DFT results

| compound | symmetry | method | volume [Å³ per atom] |
|---|---|---|---|
| YAgSe2 | P-3m1 | HSE06 | 24 |
| trigonal NaRhS2 | No. 164 | MACE-MPA-0 (machine-learned potential) | 19 |
| trigonal PbAl2ZrO6 | No. 164 | PBEsol | 12 |
| Mg2LaSnGe | I4mm | r2SCAN | 25 |